IrNi₂Si₆ (Immm), with the lattice vectors of CoNi₂Si₆ by LAK → density of states N(E) averaged over approximately E_F ± 0.2 eV 0.133 states/eV per atom